First-principles data

r2SCAN gives an In atom (neighbours O at 2.09, 2.11, 2.14, 2.17 and 2.21 Å; nearest metal Zn at 3.12 Å; 5.17 Å from the defect) at an O vacancy (charge +1; the missing O was bonded to 1 In, 1 Ga and 1 Zn; nearest metals In at 1.9 Å, Zn at 2.1 Å, Ga at 2.3 Å, In at 3.0 Å and In at 3.4 Å) in InGaZnO$_{4}$ with an amorphous structure (remark: a learned potential made the glass; it may ionize in a larger cell; this form is never the stable one in HSE06) a s-projected atomic spin population (PAW sphere) of 0.004 electrons, a n$_{p}$↑ − n$_{p}$↓ within the atomic PAW sphere of 0.001 electrons and a net spin of d character in the atom's projector augmented-wave sphere of 0.001 electrons.